Formula; Symmetry; Case; Method; Remark; Formation energy [eV]
Al2Ga3InSb6; #156; neutral Vac_Ga defect (site 2 of 3), 36-site supercell, all Δμ = 0 relative to the elemental phases; DFT (PBEsol); doubtful; 2.0
Zn5S2Te3; Cm; neutral Zn vacancy (site 2 of 5), 30-atom cell, from the pure elements; DFT (r2SCAN); -; 2.2